Computed values

Task: estimate the r2SCAN+D3(BJ) result for triclinic C7H6N4S [P-1, no. 2] (at 1 GPa).
Answer: longest distance from C to its first shell of neighbours 1.481 Å and change in volume -6.821 %

Q: What does r2SCAN+D3(BJ) give for monoclinic C12H12S4 [P21/c, no. 14] (at 2 GPa)?
A: The longest distance from C to its first shell of neighbours is 1.490 Å and the change in volume is -9.533 %.

Task: estimate the rVV10 result for C8H14O4 [P1] (at 2 GPa).
Answer: longest distance from C to its first shell of neighbours 1.535 Å and change in volume -9.976 %

Q: What does r2SCAN+D3(BJ) give for orthorhombic CN2OSe2 [P212121, no. 19]?
A: The longest distance from C to its first shell of neighbours is 1.165 Å.